Relaxed structures from a DFT study of the aqueous equilibrium [WO4]²⁻ + C6H6O ⇌ [WO3(C6H5O)(OH)]²⁻; ligand, in any protonation state: phenolate

They can include metastable forms and fragments. Learned potentials proposed many of the starting structures.

A dissolved species (6 C, 6 H, 5 O and 1 W atoms, charge -2, singlet), relaxed in B3LYP-D4 in a continuum of water:
18
pbc="F F F"
W -2.779 0.858 -0.703
O -1.211 -0.067 0.513
C 0.101 -0.19 0.332
C 0.857 -0.943 1.265
C 2.235 -1.099 1.12
C 2.913 -0.512 0.042
C 2.18 0.234 -0.887
C 0.797 0.396 -0.753
H 0.332 -1.403 2.107
H 2.789 -1.687 1.858
H 3.993 -0.634 -0.07
H 2.689 0.7 -1.736
H 0.244 0.981 -1.489
O -4.393 1.382 -1.254
O -3.668 0.061 0.902
O -1.885 2.393 -0.623
O -2.212 -0.119 -2.077
H -2.984 -0.352 1.453

A dissolved species (6 C, 8 H, 6 O and 1 W atoms, charge -2, singlet), relaxed in B3LYP-D4 in a continuum of water:
21
pbc="F F F"
W -0.981 1.554 1.729
O 0.071 1.037 -0.094
C 0.308 -0.18 -0.587
C -0.507 -0.721 -1.607
C -0.248 -1.989 -2.135
C 0.828 -2.752 -1.666
C 1.644 -2.226 -0.656
C 1.391 -0.96 -0.12
H -1.346 -0.126 -1.979
H -0.895 -2.384 -2.924
H 1.029 -3.743 -2.082
H 2.489 -2.808 -0.278
H 2.029 -0.553 0.668
O -1.972 2.303 2.979
O -2.52 1.674 0.442
O -1.083 -0.177 2.088
O -0.314 3.385 1.042
O 0.799 1.57 2.676
H -2.275 1.348 -0.436
H 0.335 3.308 0.329
H 1.217 2.441 2.612

A dissolved species (6 C, 6 H, 5 O and 1 W atoms, charge -2, singlet), relaxed in B3LYP-D4 in a continuum of water:
18
pbc="F F F"
W 1.871 -1.992 -0.135
O 0.843 -0.502 0.906
C -0.102 0.362 0.53
C -0.639 0.407 -0.777
C -1.631 1.337 -1.106
C -2.116 2.241 -0.155
C -1.589 2.203 1.144
C -0.599 1.281 1.484
H -0.276 -0.29 -1.533
H -2.03 1.35 -2.124
H -2.891 2.964 -0.419
H -1.955 2.901 1.903
H -0.19 1.252 2.498
O 2.944 -3.37 -1.135
O 0.314 -2.809 -0.465
O 2.482 -0.749 -1.269
O 2.694 -2.322 1.418
H 2.869 -4.262 -0.764

A dissolved species (6 C, 8 H, 6 O and 1 W atoms, charge -2, singlet), relaxed in B3LYP-D4 in a continuum of water:
21
pbc="F F F"
W 1.635 0.82 -1.393
O 0.01 1.034 -0.17
C -0.857 0.126 0.306
C -1.04 0 1.697
C -1.96 -0.917 2.21
C -2.714 -1.727 1.352
C -2.536 -1.605 -0.032
C -1.618 -0.691 -0.556
H -0.451 0.635 2.364
H -2.088 -1.001 3.293
H -3.434 -2.443 1.756
H -3.12 -2.229 -0.715
H -1.482 -0.595 -1.635
O 3.387 0.85 -2.371
O 2.878 0.917 0.314
O 0.812 1.109 -2.934
O 1.75 2.845 -1.041
O 1.528 -0.935 -1.17
H 3.066 0.03 0.651
H 4.126 0.717 -1.76
H 2.109 3.06 -0.169

A dissolved species with 12 outer waters (6 C, 30 H, 17 O and 1 W atoms, charge -2, singlet), relaxed in B3LYP-D4 in a continuum of water:
54
pbc="F F F"
W -0.882 -0.128 -0.319
O 0.921 -1.032 0.485
C 2.183 -0.89 0.057
C 3.232 -0.843 1.003
C 4.558 -0.696 0.593
C 4.876 -0.592 -0.768
C 3.842 -0.648 -1.712
C 2.512 -0.793 -1.312
H 2.984 -0.916 2.065
H 5.351 -0.657 1.344
H 5.915 -0.478 -1.088
H 4.073 -0.57 -2.778
H 1.715 -0.827 -2.054
O -2.502 0.607 -0.433
O -1.48 -0.952 1.408
O 0.142 1.316 -0.584
O -0.836 -1.176 -1.74
H -0.843 -1.519 1.888
O 1.811 2.236 1.321
H 2.146 1.455 1.788
H 1.2 1.865 0.629
O 0.769 5.041 -2.634
H 1.163 4.136 -2.556
H 1.399 5.537 -3.177
O 1.799 2.514 -2.387
H 2.607 2.573 -1.83
H 1.16 2.037 -1.803
O -4.636 -1.015 -0.686
H -4.515 -1.505 0.162
H -3.888 -0.361 -0.661
O -3.887 -2.194 1.695
H -3.009 -1.736 1.631
H -4.322 -1.793 2.462
O -7.055 0.278 -0.791
H -7.667 -0.352 -1.2
H -6.191 -0.202 -0.752
O 3.896 2.614 -0.511
H 4.306 1.734 -0.573
H 3.223 2.518 0.203
O -0.356 3.128 2.96
H 0.398 2.816 2.418
H -0.972 2.363 3.011
O 0.416 -3.65 -1.593
H -0.021 -2.769 -1.638
H 1.283 -3.461 -1.206
O 0.528 -2.654 2.544
H 0.854 -2.088 1.794
H 0.922 -2.267 3.339
O -3.91 -2.727 -2.726
H -4.193 -2.124 -1.996
H -4.736 -3.087 -3.08
O -2.203 1.019 3.176
H -2.132 0.626 4.059
H -1.95 0.291 2.555

A dissolved species with 12 outer waters (6 C, 30 H, 17 O and 1 W atoms, charge -2, singlet), relaxed in B3LYP-D4 in a continuum of water:
54
pbc="F F F"
W -0.883 0.122 1
O 0.918 -0.442 2.036
C 2.187 -0.382 1.6
C 3.217 -0.115 2.528
C 4.549 -0.053 2.116
C 4.89 -0.26 0.771
C 3.873 -0.537 -0.152
C 2.537 -0.598 0.251
H 2.948 0.048 3.575
H 5.33 0.161 2.85
H 5.933 -0.213 0.45
H 4.121 -0.703 -1.204
H 1.754 -0.81 -0.477
O -2.571 0.662 0.65
O -1.437 -0.161 2.875
O 0.038 1.515 0.374
O -0.724 -1.265 -0.083
H -0.685 -0.4 3.439
O 1.689 2.309 -1.655
H 2.505 2.508 -1.144
H 1.053 2.002 -0.965
O -3.123 -3.528 1.039
H -3.761 -4.076 1.517
H -3.635 -2.724 0.772
O 1.821 0.212 -3.346
H 1.912 0.568 -4.242
H 1.837 1.006 -2.746
O -2.821 1.008 -2.134
H -2.757 0.967 -1.153
H -2.029 0.504 -2.438
O -4.49 -1.255 0.323
H -4.645 -1.227 -0.646
H -3.817 -0.546 0.477
O -3.621 3.091 1.24
H -3.25 2.197 1.027
H -4.551 3.037 0.976
O 1.739 2.987 1.937
H 1.978 2.423 2.688
H 1.093 2.446 1.418
O -0.713 -0.703 -2.761
H -0.638 -0.954 -1.809
H 0.187 -0.393 -3.025
O 3.805 2.867 0.109
H 3.131 2.927 0.829
H 4.237 2.008 0.253
O 0.676 -2.967 3.106
H 1.479 -3.07 3.638
H 0.746 -2.056 2.732
O -4.64 -0.973 -2.477
H -4.047 -0.175 -2.415
H -5.451 -0.665 -2.908
O -2.619 -2.434 -3.845
H -1.874 -1.873 -3.536
H -3.404 -2.014 -3.435

A dissolved species with 12 outer waters (6 C, 32 H, 18 O and 1 W atoms, charge -2, singlet), relaxed in B3LYP-D4 in a continuum of water:
57
pbc="F F F"
W -0.953 -0.49 -0.026
O 0.685 -1.328 -1.31
C 0.698 -2.609 -1.734
C -0.133 -3.032 -2.791
C -0.107 -4.36 -3.223
C 0.745 -5.293 -2.618
C 1.578 -4.876 -1.574
C 1.56 -3.549 -1.135
H -0.802 -2.308 -3.259
H -0.76 -4.669 -4.044
H 0.76 -6.331 -2.958
H 2.253 -5.591 -1.094
H 2.214 -3.223 -0.323
O -2.11 0.484 0.898
O -1.651 0.109 -1.789
O -1.72 -2.066 -0.062
O 0.365 1.151 -0.254
O 0.239 -0.995 1.446
H -0.99 0.34 -2.469
H 1.171 0.947 -0.749
H 1.102 -0.539 1.6
O 0.5 1.085 4.446
H 0.448 1.304 5.387
H -0.43 1.177 4.118
O 0.688 0.316 -3.463
H 0.811 -0.297 -2.693
H 1.128 1.137 -3.196
O 2.73 0.13 1.875
H 2.472 1.076 1.865
H 3.011 -0.058 0.948
O -2.439 3.988 2.794
H -2.602 3.745 1.851
H -1.492 4.264 2.824
O 3.226 -0.586 -0.748
H 3.437 0.114 -1.384
H 2.297 -0.867 -0.969
O -2.068 1.331 3.514
H -2.083 0.945 2.608
H -2.234 2.291 3.352
O -2.887 3.049 0.221
H -2.13 3.293 -0.361
H -2.687 2.113 0.456
O 1.59 2.705 1.516
H 1.047 2.158 0.875
H 2.205 3.2 0.953
O 0.419 -3.635 2.072
H 0.564 -4.07 1.218
H 0.358 -2.673 1.84
O 0.247 4.619 2.942
H 0.723 3.93 2.413
H 0.453 5.458 2.502
O -0.617 3.387 -1.353
H -0.227 2.549 -0.973
H -0.039 4.096 -1.033
O -3.634 -1.386 -2.884
H -2.907 -0.836 -2.494
H -4.021 -0.824 -3.571

A dissolved species with 12 outer waters (6 C, 32 H, 18 O and 1 W atoms, charge -2, singlet), relaxed in B3LYP-D4 in a continuum of water:
57
pbc="F F F"
W -0.231 1.053 -0.011
O 0.957 0.33 -1.671
C 0.949 -0.876 -2.256
C -0.208 -1.397 -2.872
C -0.185 -2.658 -3.473
C 0.982 -3.432 -3.476
C 2.136 -2.92 -2.871
C 2.125 -1.659 -2.268
H -1.125 -0.807 -2.87
H -1.095 -3.041 -3.943
H 0.992 -4.419 -3.945
H 3.057 -3.509 -2.863
H 3.024 -1.264 -1.79
O -1.302 1.884 1.123
O -1.501 1.514 -1.492
O -0.699 -0.657 0.242
O 0.795 2.734 -0.496
O 1.337 0.727 1.155
H -1.105 1.401 -2.368
H 1.708 2.65 -0.82
H 1.826 1.518 1.472
O 2.437 2.975 2.398
H 3.014 2.709 3.129
H 1.542 3.095 2.809
O -0.138 3.148 3.319
H -0.572 2.835 2.496
H -0.261 2.381 3.929
O -2.849 4.092 0.643
H -3.013 4.517 1.498
H -2.341 3.275 0.862
O -1.594 -4.437 -0.839
H -1.445 -4.418 -1.797
H -0.782 -4.021 -0.459
O -3.834 0.024 -1.705
H -3.019 0.571 -1.618
H -3.621 -0.792 -1.203
O -3 -2.108 -0.071
H -2.191 -1.574 0.106
H -2.64 -2.958 -0.406
O -0.54 5.098 -0.691
H -0.013 4.261 -0.645
H -1.378 4.863 -0.24
O 0.557 -3.05 0.235
H 0.098 -2.168 0.193
H 1.19 -3.02 -0.502
O -0.604 0.876 4.832
H -0.694 0.138 4.177
H 0.139 0.616 5.397
O -0.805 -1.22 3.061
H -0.991 -0.952 2.137
H 0.145 -1.473 3.006
O 1.889 -1.641 2.352
H 1.596 -2.277 1.668
H 1.759 -0.759 1.915
O 3.246 1.726 -1.728
H 3.82 1.381 -1.029
H 2.462 1.113 -1.736
